## AlN, substitutional As impurity at the Al site, charge +2
r²SCAN results
As off-site displacement Δr: 0.00 Å

## beta-Si3N4 (P63/m), As on Si's site, charge -1, As relaxed off the site, like an interstitial beside a vacancy
r²SCAN results
As off-site displacement Δr: 1.52 Å